First-principles data

| formula | symmetry | method | calculated excess of the least direct gap over the band gap by DD-RSH-CAM [eV] |
|---|---|---|---|
| Na2TeI6 | P-31m | DD-RSH-CAM with spin-orbit coupling | 0.00 |
| hexagonal LiBa2AgAs2 | P-6m2, No. 187 | DD-RSH-CAM with spin-orbit coupling | 0.16 |